DFT results

When Cd2TeSe (space group P-4m2) (-3% biaxial strain in the (001) plane) is calculated with PBEsol+D3(BJ), the E_strain is 7.093 meV/atom and the average in-plane stress (σxx + σyy)/2 (tensile > 0) is -1.252 GPa.
We ran LDA on α-quartz germania (space group #152) (remark: doubtful) and found that its mean nearest-neighbour distance is 1.741 Å and its ⟨d⟩ from the Ge site to its 4 NNs is 1.745 Å.
When AgNi (space group #166) is calculated with SevenNet-0 (machine-learned potential) (remark: without LO-TO splitting), the maximum zone-center phonon frequency (no LO-TO splitting) is 234 cm⁻¹.
We ran PBE on Al₄C₂Si (space group #160) and found that its a is 3.206 Å, its lattice constant c is 33.62 Å, its crystal density is 2.664 g/cm³ and its mean nearest-neighbour distance is 2.143 Å.
We ran PBEsol on CuAu-ordered GaInSb₂ and found that its volume is 31.6 A^3/atom.
When InMg₅ (space group #189) (-1.5% [0001] uniaxial strain) is calculated with PBE (remark: doubtful), the DOS near EF (about ±0.2 eV) is 0.425 states/eV per atom.
We ran WC on AlSb₂Ti (space group #115) and found that its magnetic moment per atom is 0.23 μ_B/atom.
We ran PET-OMAD-S (machine-learned potential) on Lu₂Mg₉Sc (space group #164) (remark: without LO-TO splitting) and found that its maximum zone-center phonon frequency (no LO-TO splitting) is 242 cm⁻¹.
We ran LDA on vanadium monosulfide (space group #187) and found that its DOS near EF (about ±0.2 eV) is 0.692 states/eV per atom and its average band velocity magnitude at EF is 3.724 10⁵ m/s.
When BiSb₃Te₆ (space group #160) (-2.4% [11̄00] uniaxial strain) is calculated with PBE+D3(BJ), the a is 4.233 Å, the lattice constant c is 60.40 Å, the crystal density is 7.014 g/cm³, the mean nearest-neighbour distance is 3.032 Å, the smallest first-neighbour distance of bismuth is 3.044 Å and the maximum first-shell Bi–neighbour separation r_max is 3.228 Å.
We ran SevenNet-0 (machine-learned potential) on Pt₁₀Sn₃Zn₃ (space group #38) ((100)-plane biaxial strain: +1.2%) and found that its E_strain is 1.289 meV/atom and its average in-plane stress (σxx + σyy)/2 (tensile > 0) is 1.025 GPa.
When Mo₃N₄W (space group #12) (+1.5% [010] uniaxial strain) is calculated with r2SCAN, the a is 12.37 Å, the b lattice parameter is 2.896 Å, the lattice constant c is 4.933 Å, the crystal density is 10.80 g/cm³, the mean nearest-neighbour distance is 2.163 Å and the smallest first-neighbour distance of nitrogen is 2.151 Å.
We ran PBE0@PBE on In2GaN3 (space group P-3m1) (+0.75% biaxial strain in the (10-10) plane) and found that its calculated smallest valence-to-conduction band gap at the same k-point is 2.338 eV.
When Cd₂SSe (space group #156) (+0.5% [0001] uniaxial strain) is calculated with Stillinger-Weber (force field), the E_strain is 0.202 meV/atom and the tension-positive uniaxial stress is 0.493 GPa.
When Hf₂NbSi₄Ti (space group #47) ((100)-plane biaxial strain: -0.8%) is calculated with PBEsol, the calculated energy gap is 0.00 eV.
We ran PBE on Cu₂PdSn (space group #216) and found that its DOS near EF (about ±0.2 eV) is 0.325 states/eV per atom, its average band velocity magnitude at EF is 10.23 10⁵ m/s, its single-crystal elastic constant C11 is 122.0 GPa, its single-crystal elastic constant C12 is 124.7 GPa and its single-crystal elastic constant C44 is 54.06 GPa.
When GeC (space group Cm) is calculated with PBEsol (remark: doubtful: it includes the strain energy of another functional's geometry), the formation energy is 0.71 eV atom⁻¹.
When C₂Ta₂Ti (space group #166) is calculated with PBEsol, the volume is 12.1 A^3/atom.
We ran PBEsol on HfPtS₂Se₂ (space group #6) (remark: doubtful: it includes the strain energy of another functional's geometry) and found that its formation energy is -0.87 eV atom⁻¹.
When HfSi₄V₃ (space group #25) ((100)-plane biaxial strain: -2%) is calculated with PBE, the maximum first-shell V–neighbour separation r_max is 3.259 Å and the perpendicular strain ε⊥ along the (100) normal is 3.088 %.
When cubic ZrO2 (space group Fm-3m) (at 8 GPa) is calculated with PBEsol (remark: without LO-TO splitting), the maximum zone-center phonon frequency (no LO-TO splitting) is 596 cm⁻¹. Measurements on ZrO2 (monoclinic, P21/c) at ambient pressure find a highest zone-centre phonon of 757 cm⁻¹ (highest Raman-active mode, Raman spectroscopy).
When AlInN₂ (space group #51) is calculated with HSE06@PBE, the calculated smallest valence-to-conduction band gap at the same k-point is 1.679 eV. In the lab, Al0.5In0.5N (alloy, wurtzite, P63mc) shows an optical gap of 2.56 eV (film, sputtered on sapphire, degenerate n-type 10^20-10^21 cm-3, Burstein-Moss shifted).
When Fe₂S₅Se₅Ta₄ (space group #8) (AFM, alternating (001) planes) is calculated with PBE+D3(BJ), the volume is 19.9 A^3/atom.
When Hf₄N₅Zr (space group #166) ((010)-plane biaxial strain: +2%) is calculated with PBE, the DOS near EF (about ±0.2 eV) is 0.311 states/eV per atom.